Calculated properties

BiIn2SbTe6, sheet by HSEsol => calculated E_g^dir 0.418 eV